Calculated properties

We ran LAK on r2SCAN geometries on an O atom (bonded to 2 In and 1 Ga; 3.53 Å from the defect) at interstitial H (charge -1; as a hydroxyl; nearest metals In at 2.5 Å, In at 2.6 Å, In at 2.8 Å, Zn at 2.8 Å and Ga at 3.0 Å) in amorphous InGaZnO_x (In/Ga/Zn molar ratio 1/1/2) (remark: such values missed their lab check; a learned potential made the glass; metals trap two of the electrons, and in HSE06 such forms are almost never as stable as charge +1; includes a lasting rearrangement of the glass) and found that its quadrupole coupling C_Q of ¹⁷O is 3.64 MHz.
When an O atom (bonded to 1 In and 2 Ga; 3.03 Å from the defect) at an O vacancy (charge 0; the missing O was bonded to 1 In, 2 Ga and 1 Zn; nearest metals Ga at 1.6 Å, In at 1.6 Å, Zn at 1.9 Å, Ga at 3.2 Å and Ga at 3.2 Å) in amorphous InGaZnO_x (In/Ga/Zn molar ratio 1/2/1) is calculated with HSE06 on r2SCAN geometries (remark: such values missed their lab check; a learned potential made the glass; includes a lasting rearrangement of the glass), the quadrupole coupling C_Q of ¹⁷O is 5.56 MHz.
We ran LAK on r2SCAN geometries on an O atom (bonded to 2 In and 2 Zn at 1.92 to 2.27 Å) in amorphous InGaZnO_x (In/Ga/Zn molar ratio 4/2/3) (sample 4, generated by quenching, no defect introduced) (remark: such values missed their lab check; a learned potential made the glass; the sign means little, as η is near 1) and found that its quadrupole coupling C_Q of ¹⁷O is 2.43 MHz.
We ran LAK on r2SCAN geometries on an O atom (bonded to 1 In and 3 Zn; to 2 In and 2 Zn without the defect; 3.96 Å from the defect) at an O vacancy holding one H (charge +1; as H on metal; the missing O was bonded to 1 In, 1 Ga and 1 Zn; nearest metals Ga at 1.6 Å, Zn at 2.1 Å, In at 2.5 Å, Zn at 3.0 Å and In at 3.6 Å) in InGaZnO4 in a low-density amorphous state at 5.24 g/cm³ (remark: such values missed their lab check; a learned potential made the glass) and found that its quadrupole coupling C_Q of ¹⁷O is -2.91 MHz.
We ran HSE06 on r2SCAN geometries on an O atom (bonded to 3 In and 1 Zn; 3.00 Å from the defect) at an O vacancy (charge +2; the missing O was bonded to 3 In and 1 Ga; nearest metals Ga at 2.1 Å, In at 2.5 Å, In at 2.5 Å, In at 2.6 Å and Zn at 2.8 Å) in amorphous InGaZnO_x (In/Ga/Zn molar ratio 4/1/1) (remark: such values missed their lab check; a learned potential made the glass) and found that its quadrupole coupling C_Q of ¹⁷O is 3.11 MHz.
When an O atom (bonded to 2 In and 1 Zn; 3.16 Å from the defect) at an O vacancy holding two H (charge 0; as two H on metals; the missing O was bonded to 4 In; nearest metals In at 1.9 Å, In at 2.4 Å, In at 2.6 Å, In at 3.5 Å and In at 3.6 Å) in amorphous InGaZnO_x (In/Ga/Zn molar ratio 2/1/1) is calculated with LAK on r2SCAN geometries (remark: such values missed their lab check; a learned potential made the glass; includes a lasting rearrangement of the glass), the quadrupole coupling C_Q of ¹⁷O is 4.53 MHz.
We ran LAK on r2SCAN geometries on an O atom (bonded to 4 In; 2.82 Å from the defect) at an O vacancy holding one H (charge +1; as H on metal; the missing O was bonded to 2 In and 1 Ga; nearest metals Ga at 2.0 Å, In at 2.4 Å, In at 2.7 Å, In at 3.1 Å and In at 3.3 Å) in amorphous In-Ga-Zn oxide (In:Ga:Zn = 10:1:1) (remark: such values missed their lab check; a learned potential made the glass) and found that its quadrupole coupling C_Q of ¹⁷O is -2.58 MHz.
We ran DFT-r2SCAN on an O atom (bonded to 4 In; 3.65 Å from the defect) (the higher in coupling of 2 such) at an O vacancy (charge +2; the missing O was bonded to 3 In; nearest metals In at 2.2 Å, In at 2.6 Å, In at 2.7 Å, In at 3.4 Å and In at 3.7 Å) in glassy In2O3 (remark: such values missed their lab check; a learned potential made the glass; includes a lasting rearrangement of the glass) and found that its quadrupole coupling C_Q of ¹⁷O is -2.44 MHz and its field-gradient asymmetry η is 0.40.
When an O atom (bonded to 2 In and 2 Ga; to 2 In and 1 Ga without the defect; 2.92 Å from the defect) at an O vacancy holding one H (charge +1; as H on metal; the missing O was bonded to 3 In and 1 Ga; nearest metals Ga at 1.7 Å, In at 2.2 Å, In at 2.5 Å, Ga at 3.3 Å and In at 3.4 Å) in In-Ga-O in the amorphous phase (In:Ga at. ratio 3:1) is calculated with HSE06 on r2SCAN geometries (remark: such values missed their lab check; a learned potential made the glass), the quadrupole coupling C_Q of ¹⁷O is 2.87 MHz.
When an O atom (bonded to 2 In, 1 Ga and 1 Zn; 3.30 Å from the defect) at an O vacancy holding one H (charge -1; as H on metal; the missing O was bonded to 3 In and 1 Zn; nearest metals In at 1.7 Å, In at 2.1 Å, In at 2.5 Å, In at 2.7 Å and Zn at 3.7 Å) in amorphous In-Ga-Zn oxide (In:Ga:Zn = 3:1:2) is calculated with DFT-r2SCAN (remark: such values missed their lab check; a learned potential made the glass; it may ionize in a larger cell; metals trap two of the electrons, and in HSE06 such forms are almost never as stable as charge +1), the quadrupole coupling C_Q of ¹⁷O is 3.18 MHz and the field-gradient asymmetry η is 0.63.
When an O atom (bonded to 3 Ga; to 4 Ga without the defect; 3.36 Å from the defect) at interstitial H (charge +1; as a hydroxyl; nearest metals Ga at 2.3 Å, Ga at 2.4 Å, Ga at 2.5 Å, Ga at 2.5 Å and Ga at 3.1 Å) in amorphous Ga-Zn oxide (Ga:Zn = 5:1) is calculated with HSE06 on r2SCAN geometries (remark: such values missed their lab check; a learned potential made the glass), the quadrupole coupling C_Q of ¹⁷O is 4.26 MHz.
We ran HSE06 on r2SCAN geometries on an O atom (bonded to 2 In and 1 Ga; 2.85 Å from the defect) at an O vacancy holding one H (charge -1; as H on metal; the missing O was bonded to 1 In and 2 Ga; nearest metals Ga at 1.9 Å, Ga at 2.0 Å, In at 2.2 Å, In at 3.1 Å and Ga at 3.2 Å) in In-Ga-O in the amorphous phase (In:Ga at. ratio 1:1) (remark: such values missed their lab check; a learned potential made the glass; it may ionize in a larger cell; metals trap two of the electrons, and in HSE06 such forms are almost never as stable as charge +1) and found that its quadrupole coupling C_Q of ¹⁷O is 5.15 MHz.
We ran DFT-r2SCAN on an O atom (bonded to 2 In and 1 Ga at 1.88 to 2.18 Å) in amorphous InGaZnO_x (In/Ga/Zn molar ratio 2/2/1) (sample 3, generated by quenching, no defect introduced) (remark: such values missed their lab check; a learned potential made the glass) and found that its quadrupole coupling C_Q of ¹⁷O is 4.36 MHz and its field-gradient asymmetry η is 0.02.
When an O atom (bonded to 3 In; 3.55 Å from the defect) at an O vacancy holding one H (charge +1; as H on metal; the missing O was bonded to 3 In; nearest metals In at 1.8 Å, In at 2.1 Å, In at 3.5 Å, In at 3.6 Å and In at 3.6 Å) in In-Zn-O in the amorphous phase (In:Zn at. ratio 2:1) is calculated with DFT-r2SCAN (remark: such values missed their lab check; a learned potential made the glass; includes a lasting rearrangement of the glass; the sign means little, as η is near 1), the quadrupole coupling C_Q of ¹⁷O is -4.71 MHz and the field-gradient asymmetry η is 0.93.
When an O atom (bonded to 3 In; 1.54 Å from the defect) at an O vacancy holding two H (charge +2; as one H on metal and a hydroxyl; the missing O was bonded to 3 In and 1 Ga; nearest metals In at 2.1 Å, Ga at 2.1 Å, In at 2.4 Å, In at 2.6 Å and In at 3.3 Å) in amorphous In-Ga oxide (In:Ga = 2:1) is calculated with DFT-r2SCAN (remark: such values missed their lab check; a learned potential made the glass), the quadrupole coupling C_Q of ¹⁷O is -2.87 MHz and the field-gradient asymmetry η is 0.35.
We ran LAK on r2SCAN geometries on an O atom (bonded to 2 In and 2 Zn; 2.95 Å from the defect) at an O vacancy holding one H (charge +1; as H on metal; the missing O was bonded to 3 In and 1 Zn; nearest metals Zn at 2.1 Å, In at 2.1 Å, In at 2.6 Å, In at 3.1 Å and In at 3.2 Å) in In-Zn-O in the amorphous phase (In:Zn at. ratio 1:2) (remark: such values missed their lab check; a learned potential made the glass) and found that its quadrupole coupling C_Q of ¹⁷O is 2.58 MHz.